First-principles data

SiO₂ layer on Si₀.₅Ge₀.₅(001) strained to match silicon in-plane, Si dangling bond (backed by two Si and one Ge, a centre of the Pb family) near the interface, 0.9 Å into the Si0.5Ge0.5 from interface 1, total charge 0, reaction: Si• + NH3 → Si-NH2 + H; r2SCAN (remark: one path at one site in one model; the bonds that change differ from those named; the released atom ends up bonded, not free; may include a change elsewhere in the stack; not checked against measurements); saddle-point energy relative to the neutral dangling bond and NH₃ at infinite separation: 0.58 eV